Crystal, Space group, System, Functional, Remark, Result, experimental value
orthorhombic TaNb2WC4, "Pmm2, orthorhombic", "(001) biaxial strain, ε = +4.5%", r2SCAN, -, density of states N(E) averaged over approximately EF ± 0.2 eV 0.653 states/eV per atom, -
cubic Ti3Ag, "Pm-3m, cubic", -, PBEsol, -, density of states N(E) averaged over approximately EF ± 0.2 eV 1.786 states/eV per atom; G_Hill 19.80 GPa; Young's modulus (Voigt–Reuss–Hill average) 56.45 GPa; elastic stiffness coefficient c11 157.4 GPa; elastic stiffness coefficient c12 110.2 GPa; elastic stiffness coefficient c44 17.59 GPa, -
orthorhombic AgNS2, "Imm2, orthorhombic", under 8 GPa pressure, PBE+D3(BJ), -, density of states N(E) averaged over approximately EF ± 0.2 eV 0.503 states/eV per atom; Fermi-surface average of vF 4.029 10⁵ m/s, -
cubic Sc3LaN, "Pm-3m, cubic", -, PBE, -, density of states N(E) averaged over approximately EF ± 0.2 eV 1.244 states/eV per atom, -
monoclinic BaCaSi4, "P2/m, monoclinic", uniaxial [010] strain of -1%, PBE, -, density of states N(E) averaged over approximately EF ± 0.2 eV 0.190 states/eV per atom; energy relative to the unstrained structure 0.699 meV atom⁻¹; applied uniaxial stress (σ > 0 for tension) -0.957 GPa, -
rhombohedral PtNi5Al2, "R-3m, rhombohedral", under 6 GPa pressure, SCAN, -, density of states N(E) averaged over approximately EF ± 0.2 eV 0.704 states/eV per atom, -
rhombohedral Sr2N, "R-3m, rhombohedral", uniaxial [0001] strain of +1.6%, WC, -, density of states N(E) averaged over approximately EF ± 0.2 eV 0.280 states/eV per atom; Fermi-surface average of vF 5.282 10⁵ m/s; energy relative to the unstrained structure 1.213 meV atom⁻¹; applied uniaxial stress (σ > 0 for tension) 0.902 GPa, -
tetragonal Si3C2Ge, "I-4m2, tetragonal", "(001) biaxial strain, ε = -1.5%", PBEsol, -, density of states N(E) averaged over approximately EF ± 0.2 eV 0.209 states/eV per atom; ⟨σ∥⟩ (tension positive) -4.346 GPa, -
hexagonal W2AlN, "P6_3/mmc, hexagonal", "-3% biaxial strain in (11-20), no Poisson relaxation", PBE, -, density of states N(E) averaged over approximately EF ± 0.2 eV 0.490 states/eV per atom; energy relative to the unstrained structure 45.26 meV atom⁻¹; ⟨σ∥⟩ (tension positive) -19.56 GPa, -
trigonal SiSn, "P3m1, trigonal", under 4 GPa pressure, revPBE+SOC, -, density of states N(E) averaged over approximately EF ± 0.2 eV 0.147 states/eV per atom, -
tetragonal LaInSb, "I4_1md, tetragonal", under 0.5 GPa pressure, PBE, -, density of states N(E) averaged over approximately EF ± 0.2 eV 0.428 states/eV per atom, -
monoclinic Ti2ZrMoSi4, "Pm, monoclinic", -, PW91, -, density of states N(E) averaged over approximately EF ± 0.2 eV 0.569 states/eV per atom, -
Li2PtGa, F-43m, +3% biaxial strain in the (110) plane, PBEsol, -, density of states N(E) averaged over approximately EF ± 0.2 eV 0.346 states/eV per atom; Fermi-surface average of vF 8.454 10⁵ m/s; energy relative to the unstrained structure 11.64 meV atom⁻¹; ⟨σ∥⟩ (tension positive) 4.349 GPa, -
orthorhombic ScZrTaV, "Pmm2, orthorhombic", "(001) biaxial strain, ε = +1.5%", revPBE, -, density of states N(E) averaged over approximately EF ± 0.2 eV 1.118 states/eV per atom; Fermi-surface average of vF 3.065 10⁵ m/s, -
rhombohedral Hf3Zr2B4N, "R3m, rhombohedral", -, vdW-DF, -, density of states N(E) averaged over approximately EF ± 0.2 eV 0.362 states/eV per atom, -
TaTiSi4, Amm2, -, PBEsol, -, density of states N(E) averaged over approximately EF ± 0.2 eV 0.433 states/eV per atom, -
orthorhombic WMoN2, "Pmm2, orthorhombic", uniaxial [100] strain of +2%, PBEsol, "doubtful: the average over energy may be far from the value at the Fermi level itself, and can even change the other way", density of states N(E) averaged over approximately EF ± 0.2 eV 0.519 states/eV per atom, -
trigonal CrMoN2, "P-3m1, trigonal", -, PBE, doubtful, density of states N(E) averaged over approximately EF ± 0.2 eV 0.681 states/eV per atom; Fermi-surface average of vF 4.368 10⁵ m/s; G_Hill 229.9 GPa; Young's modulus (Voigt–Reuss–Hill average) 564.8 GPa; elastic stiffness coefficient c11 586.2 GPa; elastic stiffness coefficient c12 182.8 GPa, -
orthorhombic ScTaB4, "Pmmm, orthorhombic", -, PBEsol, -, density of states N(E) averaged over approximately EF ± 0.2 eV 0.114 states/eV per atom, -
B2 IrAl, Pm-3m, -, AM05, doubtful, density of states N(E) averaged over approximately EF ± 0.2 eV 0.267 states/eV per atom, -
trigonal Ta2TiC3, "P-3m1, trigonal", uniaxial [0001] strain of -1.2%, PBE, -, density of states N(E) averaged over approximately EF ± 0.2 eV 0.312 states/eV per atom; energy relative to the unstrained structure 2.312 meV atom⁻¹; applied uniaxial stress (σ > 0 for tension) -5.490 GPa, -
layered LiTiO2, "R-3m, rhombohedral", -, LDA+U, -, density of states N(E) averaged over approximately EF ± 0.2 eV 0.392 states/eV per atom; Fermi-surface average of vF 3.890 10⁵ m/s, -
L12 FePt3, "Pm-3m, cubic", -, r2SCAN, not the ground state, density of states N(E) averaged over approximately EF ± 0.2 eV 0.741 states/eV per atom; Fermi-surface average of vF 4.271 10⁵ m/s; near-EF spin polarization -23.90 %; largest on-site spin moment 3.511 Bohr magnetons, "ordered moment 3.3 μB (Cu3Au type, for Fe, atomically ordered, neutron diffraction)"
Ir2Si, P63/mmc, on the lattice of Ni2Si, PBEsol, -, density of states N(E) averaged over approximately EF ± 0.2 eV 0.349 states/eV per atom, -
orthorhombic Hf2NbTa2C5, "Imm2, orthorhombic", +1.5% [100]/[001] shear strain, PBE, "doubtful: the k-mesh, or the interpolation on it, may be too coarse", density of states N(E) averaged over approximately EF ± 0.2 eV 0.309 states/eV per atom, -
hexagonal Ni2AsSb, "P-6m2, hexagonal", under 2 GPa pressure, PBEsol, -, density of states N(E) averaged over approximately EF ± 0.2 eV 0.550 states/eV per atom; Fermi-surface average of vF 5.675 10⁵ m/s, -
Al, -, -, AM05, -, density of states N(E) averaged over approximately EF ± 0.2 eV 0.399 states/eV per atom; Fermi-surface average of vF 14.44 10⁵ m/s, -
hexagonal Ti2NBr, "P-6m2, hexagonal", "(0001) biaxial strain, ε = +1%", PBE, -, density of states N(E) averaged over approximately EF ± 0.2 eV 0.677 states/eV per atom; Fermi-surface average of vF 2.833 10⁵ m/s; energy relative to the unstrained structure 2.772 meV atom⁻¹; ⟨σ∥⟩ (tension positive) 3.150 GPa, -
orthorhombic LuYZrTa, "Pmm2, orthorhombic", "(001) biaxial strain, ε = -2.25%", optB88-vdW, -, density of states N(E) averaged over approximately EF ± 0.2 eV 1.091 states/eV per atom; Fermi-surface average of vF 2.477 10⁵ m/s; energy relative to the unstrained structure 11.44 meV atom⁻¹; ⟨σ∥⟩ (tension positive) -3.175 GPa, -
rhombohedral Ge2Sn3, "R-3m, rhombohedral", -, r2SCAN, doubtful, density of states N(E) averaged over approximately EF ± 0.2 eV 0.035 states/eV per atom, -
tetragonal BiO2, "P4_2/mnm, tetragonal", uniaxial [001] strain of +3.6%, LDA, -, density of states N(E) averaged over approximately EF ± 0.2 eV 0.372 states/eV per atom, -
monoclinic CaHfMn4Si4, "C2/m, monoclinic", -, r2SCAN, -, density of states N(E) averaged over approximately EF ± 0.2 eV 0.494 states/eV per atom; near-EF spin polarization -21.97 %; largest on-site spin moment 2.410 Bohr magnetons, -